First-principles data

Au-Ag-Zn compound Au2Ag3Zn6, (001)-oriented slab, roughly 10 angstroms thick, using the ordered phase's crystallographic axes by HISS => calculated VBM–CBM gap 0.0 eV
NaSnF2Br in P21/m, #11, (010) face, 6.1 Å slab by MVS => electron affinity χ 1.6 eV
Ti2Mo3Si4 (titanium molybdenum silicide) in P21/c, #14, substitutional In impurity at the Si site (InSi) (next to 4 Mo, 1 Si and 4 Ti), sublattice concentration 1/16 by DFT (PBEsol) => ΔE_sub 2.2 eV
Ti-Co-Ga compound Ti2CoGa in P4/mmm, #123, substitutional Ru impurity at the Co site (RuCo), sublattice concentration 1/8 by DFT (PBEsol) => N(E) within ~0.4 eV of EF 1.006 states/eV per atom, spin polarization around the Fermi energy 2.19 %, largest on-site spin moment 0.303 Bohr magnetons
CaPb2Te3 (calcium lead telluride) in P-3m1, #164 by DFT (PBEsol) => lowest zone-centre optic mode frequency (negative when imaginary) 47.71 cm-1
Lu2O2Se in P-3m1, #164, (11-20) face, 7.4 Å slab by DFT-LDA => electron affinity χ 3.0 eV
IrNi2Ge (iridium nickel germanide) in P4/mmm, #123, neutral H in an interstitial position (H_i), supercell of 32 atoms by HSE03 => N(E) within ~0.4 eV of EF 0.478 states/eV per atom
K2CdO2 (potassium cadmium oxide) in Pbcn, #60, (010) face, 9.2 Å slab by HSE06 hybrid DFT => calculated VBM–CBM gap 2.1 eV